Calculated properties

- BaCo2Si in P63/mmc: r2SCAN total magnetic moment per atom 0.80 Bohr magnetons per atom
- VPd3 in P63/mmc: rVV10 total magnetic moment per atom 0.28 Bohr magnetons per atom
- Fe7Si in I4/mmm: r2SCAN total magnetic moment per atom 2.08 Bohr magnetons per atom
- Fe7Pd2 in P-3m1, on the lattice of Fe7Co2: SOGGA11 total magnetic moment per atom 2.14 Bohr magnetons per atom
- Li14Mn2O9 in P-3: r2SCAN+rVV10 total magnetic moment per atom 0.40 Bohr magnetons per atom
- MnRu in Pm-3m: HSE06 (remark: doubtful) total magnetic moment per atom 1.64 Bohr magnetons per atom
- double perovskite Sr2FeNbO6 in I4/m: optPBE-vdW (remark: not the ground state) total magnetic moment per atom 0.25 Bohr magnetons per atom
- Y2TiIrSi2 in P-4m2: LDA total magnetic moment per atom 0.00 Bohr magnetons per atom
- VSeS in Pm, on the lattice of TaSeS: r2SCAN+D3(BJ) total magnetic moment per atom 0.34 Bohr magnetons per atom
- VSe in Cmcm, +1.5% uniaxial strain along [010]: HSE06 total magnetic moment per atom 0.00 Bohr magnetons per atom
- OsFeNi4 in Pmmm: PBEsol total magnetic moment per atom 0.64 Bohr magnetons per atom
- C8H28F6N2O4V2 in P-1: DD-r2SCANH total magnetic moment per atom 0.04 Bohr magnetons per atom
- Hf5CrCo4 in P4/mmm: PBEsol total magnetic moment per atom 0.25 Bohr magnetons per atom
- Ti3VRu2Si4 in Amm2, +3% uniaxial strain along [010]: r2SCAN total magnetic moment per atom 0.12 Bohr magnetons per atom
- HfMnAu6 in C2/m: HSEsol total magnetic moment per atom 0.58 Bohr magnetons per atom
- BaFe2As4O14 in C2/c, on the lattice of BaFe2P4O14: HLE17 total magnetic moment per atom 0.48 Bohr magnetons per atom